r2SCAN meta-GGA gives a (110) film of NbPdZn2 (about 8 Å thick (on the ordered crystal's own axes), with Ta for the outermost Nb) a vacuum work function of 4.4 eV.
DFT (PBEsol) gives a (110) film of FeCoAl2 (about 8 Å thick, with Pt for the outermost Co) a vacuum work function of 4.9 eV.
DFT (PBEsol) gives a (101̄0) slab of hexagonal CuFe₃Sc₂ (P6₃/mmc, No. 194) (8.3 Å film) a vacuum work function of 3.5 eV.
HSE06 hybrid DFT gives a thin film exposing the (001) face of InSe (indium monoselenide) (about 9 Å thick, with Al for the outermost In) a vacuum work function of 4.5 eV.
HSE06 hybrid DFT predicts that a (101) slab of L10 RhV (8.7 Å film) has a vacuum work function of 4.7 eV.
revTPSS gives a (110) slab of cubic AlIrRuZr (F4̄3m, No. 216) (6.6 Å film) a vacuum work function of 4.3 eV.
DFT-LDA gives a (112̄0) slab of hexagonal CuNiTa (P6̄m2, No. 187) (10.3 Å film) a vacuum work function of 5.1 eV.
r2SCAN meta-GGA predicts that a (010) slab of monoclinic AlC₄Nb₂Ti (C2/m, No. 12) (6.2 Å film) has a vacuum work function of 3.8 eV.
WC gives a (100) slab of tetragonal Ga₃RhSr (I4mm, No. 107) (10.8 Å film) a vacuum work function of 3.6 eV.
GAM gives the (101) surface of CaZr4Zn5 (P4/mmm) (13.2 Å film) a vacuum work function of 3.5 eV.
r2SCAN+SOC gives a (010) slab of orthorhombic Ag₅Cu₄ (Fmm2, No. 42) (17.6 Å film) a vacuum work function of 4.3 eV.
DFT (PBEsol) predicts that a (101̄0) slab of hexagonal As₂GaY₆ (P6̄2m, No. 189) (13.6 Å film) has a vacuum work function of 3.0 eV.
rev-vdW-DF2 predicts that a (010) slab of monoclinic CuGe₂Sc₂ (C2/m, No. 12) (6.0 Å film) has a vacuum work function of 4.0 eV.
r2SCAN meta-GGA gives a (100) slab of tetragonal CuPd₂Sc (I4/mmm, No. 139) (6.0 Å film) a vacuum work function of 4.0 eV.
HISS gives a (112̄0) slab of rhombohedral CMn₂Zn (R3̄m, No. 166) (7.0 Å film) (remark: doubtful) a vacuum work function of 4.2 eV.
DFT (PBEsol) predicts that a (100) slab of tetragonal AgAu₂In (I4̄m2, No. 119) (8.2 Å film) has a vacuum work function of 4.6 eV.
DFT (PBEsol) predicts that the (010) surface of FeNb2O6 (C2/m) (3.7 Å film) has a vacuum work function of 4.3 eV.
WC gives a (001) slab of monoclinic Mo₂Pd₆Pt (C2/m, No. 12) (11.6 Å film) a vacuum work function of 4.8 eV.
vdW-DF2 predicts that a (101) slab of tetragonal La₄PdZn (P4/mcc, No. 124) (9.3 Å film) has a vacuum work function of 3.3 eV.
r2SCAN+rVV10 gives the (111) surface of Ni6BSn2 (Fm-3m) (8.7 Å film) a vacuum work function of 4.9 eV.
HSE06 hybrid DFT predicts that a thin film exposing the (101) face of GeTh₂ (about 12 Å thick, with Zn for the outermost Ge) has a vacuum work function of 3.1 eV.
optB88-vdW gives a (110) slab of tetragonal InPtY₂ (P4/mmm, No. 123) (7.5 Å film) a vacuum work function of 3.1 eV.
HISS predicts that a (100) film of SrMg2Ir2 (about 11 Å thick (on the ordered crystal's own axes)) has a vacuum work function of 3.8 eV.
DFT (PBEsol) gives a (100) slab of tetragonal Bi₂InTi₅ (I4/mcm, No. 140) (10.6 Å film) a vacuum work function of 4.2 eV.
HSE06 hybrid DFT gives a (100) slab of tetragonal BaIn₃Pt (P4/nmm, No. 129) (7.2 Å film) a vacuum work function of 3.7 eV.
vdW-DF3-opt1 predicts that a (101) slab of tetragonal NNbZr (P4/nmm, No. 129) (9.1 Å film) has a vacuum work function of 4.1 eV.
BLYP predicts that a thin film exposing the (101) face of Rh₂SnY₃ (about 10 Å thick (on the ordered crystal's own axes), with Pt for the outermost Rh) has a vacuum work function of 2.8 eV.
r2SCAN+SOC predicts that the (11-20) surface of BaPdGe2 (R-3m) (12.8 Å film) has a vacuum work function of 3.3 eV.
mBEEF gives a (010) slab of orthorhombic CaTe₃Y₂ (Immm, No. 71) (6.1 Å film) a vacuum work function of 3.1 eV.
r2SCAN meta-GGA gives a (111) slab of cubic Cu₃Sn (Pm3̄m, No. 221) (6.6 Å film) (remark: doubtful) a vacuum work function of 4.6 eV.
r2SCAN meta-GGA predicts that a thin film exposing the (112̄0) face of B₄ScV (about 8 Å thick, with Lu for the outermost Sc) has a vacuum work function of 4.2 eV.
DFT (PBEsol) gives a (100) slab of tetragonal Au₂IrZn₅ (I4/mmm, No. 139) (4.0 Å film) (remark: doubtful: the cells may differ in a second way, such as a distortion that only some of them made, so their differences needn't come from the stated change) a vacuum work function of 4.5 eV.